When SnCd3STe3 in P3m1 (+1.6% biaxial strain in the (11-20) plane) is calculated with MS0, the elastic strain energy is 1.912 meV/atom and the average in-plane stress (tensile positive) is 0.667 GPa. We ran PET-OMat-S (machine-learned potential) on the V-Mo-Sn compound V2MoSn in Ama2 ((010) biaxial strain, ε = -0.75%) and found that its elastic strain energy is 1.559 meV/atom and its average in-plane stress (tensile positive) is -2.044 GPa. When Mo3GeSi5 in I4mm ((110) biaxial strain, ε = +2%) is calculated with PET-OMAD-S (machine-learned potential), the elastic strain energy is 15.50 meV/atom and the average in-plane stress (tensile positive) is 8.732 GPa. When the Ni-Au-Sn compound NiAuSn8 in C222 ((001) biaxial strain, ε = -3%) is calculated with PET-OMat-S (machine-learned potential), the elastic strain energy is 13.69 meV/atom and the average in-plane stress (tensile positive) is -3.072 GPa.